Calculated properties

We ran transition-state theory on ωB97M-V//r²SCAN+rVV10 on the reaction HfI4 → HfI3* + I* on hydroxylated m-ZrO<sub>2</sub>(-111) surface (4.5 bridging OH/nm²) (1.33 nm² periodic slab, gas held at 10 Pa) (remark: r2SCAN+rVV10 missed its lab check on sticking probabilities) and found that its log10 of the reverse rate constant in s⁻¹ (250 °C) is 6.9. When the gas-phase dissociative ionization e⁻ + GaMe3(NH3) → GaMe2(NH3) + CH3⁺ + 2 e⁻ is calculated with PBE0-D3(BJ)//ωB97X-D3(BJ) (remark: not checked against measurements), the thermochemical threshold energy at 0 K is 13.22 eV. When an O atom (bonded to 4 Zn at 1.91 to 2.09 Å) in amorphous In-Ga-Zn oxide (In:Ga:Zn = 1:3:6) (defect-free, quenched sample 4) is calculated with HSE06 on r²SCAN geometries (remark: such values missed their lab check; a learned potential made the glass), the quadrupole coupling C_Q of ¹⁷O is 0.97 MHz. We ran RPBE on N1 Ta1 (space group #225) (fully relaxed (110)[1-10] shear deformation) (remark: not checked against measurements; in r2SCAN the structure is unstable, or nearly so, even before it's strained; earlier instabilities weren't tested) and found that its engineering shear strain at the peak stress is 14 %. We ran HSE06 on vanadium on W's site in free-standing monolayer WSSe (Janus 2H) (remark: a hybrid suits the metal reservoir poorly; not checked against measurements) and found that its formation energy when neutral (from bcc V and bcc W) is -0.10 eV. When the [Sn(H<sub>2</sub>O)<sub>5</sub>]2+ cation in aqueous media (roughly square pyramidal, singlet) is calculated with ωB97M-V/SMD//B3LYP-D4 with no outer waters, the lowest Wiberg bond order from Sn to water is 0.25 and the highest Wiberg bond order from Sn to water is 0.33. When wurtzite Al<sub>0.67</sub>Sc<sub>0.33</sub>N with 4.17% Zn on the cation sublattice and 4.17% O on the anion sublattice (zero stress, one Al<sub>30</sub>Sc<sub>16</sub>Zn<sub>2</sub>N<sub>46</sub>O<sub>2</sub> special quasirandom structure (SQS)) is calculated with PBEsol (remark: the same calculation in HSE06 missed its lab check), the calculated band gap (counting any defect levels) is 2.9 eV. We ran LDA on rutile-structured TiO<sub>2</sub> with Ti-site co-substitution of 1 Al and 1 Ta per 16-f.u. supercell (lowest arrangement found, stress-free, space group Fmmm, the ideal rutile cell's axes a ≤ b) (remark: the same calculation in r2SCAN+rVV10 missed its lab check; undoped rutile TiO2 comes out much too soft) and found that its soft-mode frequency along a is 78 cm-1, its soft-mode frequency along b is 78 cm-1, its soft-mode frequency along c is 83 cm-1, its soft-mode share of the ionic permittivity along a is 0.19, its soft-mode share of the ionic permittivity along b is 0.19 and its soft-mode share of the ionic permittivity along c is 0.13. We ran ωB97X-D3(BJ) on the reactant complex of the gas-phase oxidative addition Ru(acac)2(CO) + NH3 → RuH(acac)2(NH2)(CO) (singlet; acac: acetylacetonate) and found that its entropy at 298 K and 1 bar relative to the separated reactants is -137.7 J/(mol K) and its total Hirshfeld charge on the first reactant's atoms is -0.25 e. We ran HSE06 (relaxed in HSE06) on the fluorine-on-oxygen substitutional defect in amorphous indium-gallium-zinc oxide (In:Ga:Zn molar ratio of 4:1:1) (O site whose first shell was In at 2.13, 2.18, 2.26 and 2.32 Å, electron chemical potential at the CBM, atomic chemical potentials set by ½F<sub>2</sub> and ½O<sub>2</sub>) (remark: a learned potential made the glass; not checked against measurements; one site in one model; may include the glass's own relaxation) and found that its formation energy (charge +1) is -1.05 eV. When *Nb(CH<sub>3</sub>O)<sub>4</sub> → *Nb(CH<sub>3</sub>O)<sub>3</sub> + *CH<sub>3</sub>O on the Si-terminated (10-12) facet of NbSi<sub>2</sub> is calculated with rev-vdW-DF2 (remark: this method missed its lab check; no saddle was found on the path), the energy of the proposed path's top above the adsorbed reactant is 0.02 eV. When gaseous As(SH) (name: (sulfanyl)arsenic) is calculated with ωB97M-V//ωB97X-D3(BJ), the ground-state spin multiplicity is 3. We ran detailed balance with unit sticking on RPBE//rev-vdW-DF2 on C<sub>2</sub>H<sub>2</sub>* on Si-terminated Mo<sub>3</sub>Si(110) (remark: the same calculation in rev-vdW-DF2 missed its lab check on binding energies) and found that its log10 of the desorption rate constant in s⁻¹ (200 °C) is 0.0, its log10 of the desorption rate constant in s⁻¹ (300 °C) is 3.0 and its log10 of the desorption rate constant in s⁻¹ (400 °C) is 5.0. We ran B2GP-PLYP-D3(BJ)//ωB97X-D3(BJ) on the C⁻ + N channel in DEA to gaseous CN (parent molecule: cyano radical) (remark: not checked against measurements) and found that its thermochemical threshold energy at 0 K is 6.28 eV. When the etch step (*O)3SiF + HF(g) + H2O(g) → (*O)2SiF2 + *OH + H2O(g) (HF breaking the Si-O back bond, with H2O as the proton's relay) on hydroxylated α-cristobalite SiO<sub>2</sub>(101) with 4.9 single silanols per nm² (in-plane supercell area: 1.63 nm2) is calculated with rev-vdW-DF2//r²SCAN+rVV10 (remark: not checked against measurements), the co-adsorption energy of both molecules before reaction (negative if bound) is -1.25 eV, the reaction energy (from the separated reactants to the separated products) is 0.20 eV, the reaction energy (from the separated reactants to the separated products, at the best site found) is -0.36 eV and the reaction energy (from the separated reactants to the adsorbed products, before desorption) is -0.26 eV. We ran ωB97M-V/SMD//B3LYP-D4 on the aqueous cleavage of the Si-O bond of Si(OSiH3)(OH)2-OSiH3 (a cluster model of SiO2) by NH3 (3 further explicit waters, etchant at 1 mol/L, associative path) (remark: this method missed its lab check) and found that its gas-phase electronic part of the Gibbs energy barrier at 25 °C is 25.0 kJ/mol, its continuum solvation part of the Gibbs energy barrier at 25 °C is 12.9 kJ/mol, its zero-point part of the Gibbs energy barrier at 25 °C is 11.6 kJ/mol, its thermal enthalpy part of the Gibbs energy barrier at 25 °C is -12.4 kJ/mol and its entropic (-TΔS) part of the Gibbs energy barrier at 25 °C is 84.8 kJ/mol.